Calculated properties

SrTiO3 in the perovskite structure with 3 Y and 3 Al substituting for Sr and Ti, respectively, per 8 f.u., single SQS, relaxed to zero stress | r²SCAN+rVV10 (remark: not checked against measurements) | excess energy over a mechanical mixture of 0.625 perovskite SrTiO3 and 0.375 perovskite YAlO3: 189.2 meV per formula unit